{"formula": "Si at +0.6% strain with dopant density N_Al = 1 × 10¹⁶ cm⁻³", "xc": "VASP (PBEsol)", "Eb [meV]": 37.5, "root-mean-square radius [nm]": 2.79, "freezeout temperature [K]": 103}